1. aqueous conversion of [Fe(C10H13N2O8)(H2O)] (distorted octahedral, sextet, ligand bound by 2 amine N and 3 carboxyl O, protonated at carboxyl O) to [Fe(C10H13N2O8)] (octahedral, sextet, ligand bound by 2 amine N and 4 carboxyl O, protonated at carboxyl O), balanced by liquid water; ligand, in any protonation state: ethylenediaminetetraacetate: r²SCAN-D4/SMD//B3LYP-D4 with no outer waters (remark: not checked against measurements) change in standard Gibbs free energy at 25 °C -2.4 kJ/mol
2. aqueous conversion of [NiF4(H2O)2]⁻ (octahedral, doublet) to [NiF4(H2O)]⁻ (square pyramidal, doublet), mass-balanced with liquid-phase water: ωB97M-V/SMD//B3LYP-D4 with no outer waters (remark: not checked against measurements) change in standard Gibbs free energy at 25 °C 14.4 kJ/mol
3. aqueous conversion of [Zr(C3H2O4)2(OH)(H2O)2]⁻ (pentagonal bipyramidal, singlet, ligand bound by 4 carboxyl O) to [Zr(C3H2O4)2(OH)(H2O)]⁻ (octahedral, singlet, ligand bound by 4 carboxyl O), balanced by liquid water; ligand, in any protonation state: malonate: PBE0-D3(BJ)/SMD//B3LYP-D4 with no outer waters (remark: not checked against measurements) change in standard Gibbs free energy at 25 °C -8.8 kJ/mol
4. aqueous conversion of [Mg(C2H5O7P2)(H2O)4]⁻ (octahedral, singlet, ligand bound by 2 phosphoryl O, protonated at alcohol O and phosphoryl O) to [Mg(C2H5O7P2)(H2O)4]⁻ (octahedral, singlet, ligand bound by 1 alcohol OH and 1 phosphoryl O, protonated at coordinated alcohol O and phosphoryl O), ligand, in any protonation state: 1-hydroxyethane-1,1-diphosphonate: PBE0-D3(BJ)/SMD//B3LYP-D4 with no outer waters (remark: not checked against measurements) change in standard Gibbs free energy at 25 °C 7.1 kJ/mol